Simulation summary

Formula; Symmetry; System; Theory; Remark; Result
RhSn; P213; r2SCAN structure; LAK + Boltzmann transport with a constant mean free path; "the same calculation in r2SCAN missed its lab check; the mean Hall coefficient's sign depends on the scattering that is assumed"; weak-field ordinary Hall coefficient at 295 K 22.9 ×10⁻¹⁰ m³/C
SrNi₄Sn₂; I4/mcm; r2SCAN lattice parameters and atomic positions; LAK + Boltzmann transport with a constant relaxation time; the same calculation in r2SCAN missed its lab check on Hall coefficients for a constant mean free path; "ordinary low-field Hall coefficient R_H for B ∥ a at 295 K (negative for electrons) -0.818 ×10⁻¹⁰ m³/C; R_H (ordinary, B → 0, B ∥ c, T = 295 K, negative if electron-like) -2.66 ×10⁻¹⁰ m³/C; orientation-averaged normal Hall coefficient at 295 K (low field, negative for n-type conduction) -1.43 ×10⁻¹⁰ m³/C"
BaNb4O6; P4/mmm; r2SCAN structure; r2SCAN + Boltzmann transport with a constant mean free path; "this method missed its lab check; the bands' parts of the mean Hall coefficient nearly cancel, so unequal scattering could change even its sign"; "ordinary low-field Hall coefficient R_H for B ∥ a at 295 K (negative for electrons) -1.19 ×10⁻¹⁰ m³/C; R_H (ordinary, B → 0, B ∥ c, T = 295 K, negative if electron-like) -0.118 ×10⁻¹⁰ m³/C; orientation-averaged normal Hall coefficient at 295 K (low field, negative for n-type conduction) -0.835 ×10⁻¹⁰ m³/C"
Tl₂PdSe₂; Pbam; r²SCAN meta-GGA geometry, axes labelled b, a, c from longest to shortest; r2SCAN + Boltzmann transport with a constant relaxation time; "this method missed its lab check on Hall coefficients for a constant mean free path; without dispersion, so weakly bound layers or chains may lie too far apart; its Fermi surface is small, so slight doping could change this greatly; it has a gap, or nearly one, in some functional, so may be no metal; so anisotropic that a polycrystal's value can lie far from the mean"; "ordinary low-field Hall coefficient R_H for B ∥ a at 295 K (negative for electrons) -441 ×10⁻¹⁰ m³/C; ordinary R_H (B ∥ b, B → 0, 295 K) -1750 ×10⁻¹⁰ m³/C; R_H (ordinary, B → 0, B ∥ c, T = 295 K, negative if electron-like) -386 ×10⁻¹⁰ m³/C; orientation-averaged normal Hall coefficient at 295 K (low field, negative for n-type conduction) -860 ×10⁻¹⁰ m³/C"
SrZnSi; P6₃/mmc; r2SCAN lattice parameters and atomic positions; r2SCAN + Boltzmann transport with a constant relaxation time; "this method missed its lab check on Hall coefficients for a constant mean free path; the mean Hall coefficient's sign depends on the scattering that is assumed; may not be converged; so anisotropic that a polycrystal's value can lie far from the mean"; "ordinary low-field Hall coefficient R_H for B ∥ a at 295 K (negative for electrons) 30.3 ×10⁻¹⁰ m³/C; R_H (ordinary, B → 0, B ∥ c, T = 295 K, negative if electron-like) 87.9 ×10⁻¹⁰ m³/C; orientation-averaged normal Hall coefficient at 295 K (low field, negative for n-type conduction) 49.5 ×10⁻¹⁰ m³/C"
TaNiGe; Pnma; DFT-r2SCAN optimised structure, b_0 < a_0 < c_0; HSE06 + Boltzmann transport with a constant relaxation time; "the same calculation in r2SCAN missed its lab check on Hall coefficients for a constant mean free path; a component's sign depends on the scattering that is assumed"; "ordinary low-field Hall coefficient R_H for B ∥ a at 295 K (negative for electrons) 2.22 ×10⁻¹⁰ m³/C; ordinary R_H (B ∥ b, B → 0, 295 K) 3.01 ×10⁻¹⁰ m³/C; R_H (ordinary, B → 0, B ∥ c, T = 295 K, negative if electron-like) 1.06 ×10⁻¹⁰ m³/C; orientation-averaged normal Hall coefficient at 295 K (low field, negative for n-type conduction) 2.10 ×10⁻¹⁰ m³/C"
NbTe₄ (niobium tetratelluride); P4/mcc; r2SCAN lattice parameters and atomic positions; HSE06 + Boltzmann transport with a constant relaxation time; "the same calculation in r2SCAN missed its lab check on Hall coefficients for a constant mean free path; without dispersion, so weakly bound layers or chains may lie too far apart; so anisotropic that a polycrystal's value can lie far from the mean"; "ordinary low-field Hall coefficient R_H for B ∥ a at 295 K (negative for electrons) -7.28 ×10⁻¹⁰ m³/C; R_H (ordinary, B → 0, B ∥ c, T = 295 K, negative if electron-like) -41.8 ×10⁻¹⁰ m³/C; orientation-averaged normal Hall coefficient at 295 K (low field, negative for n-type conduction) -18.8 ×10⁻¹⁰ m³/C"
Pt₂Al₃; P3̄m1; r2SCAN lattice parameters and atomic positions; HSE06 + Boltzmann transport with a constant relaxation time; the same calculation in r2SCAN missed its lab check on Hall coefficients for a constant mean free path; "ordinary low-field Hall coefficient R_H for B ∥ a at 295 K (negative for electrons) 4.42 ×10⁻¹⁰ m³/C; R_H (ordinary, B → 0, B ∥ c, T = 295 K, negative if electron-like) 4.80 ×10⁻¹⁰ m³/C; orientation-averaged normal Hall coefficient at 295 K (low field, negative for n-type conduction) 4.54 ×10⁻¹⁰ m³/C"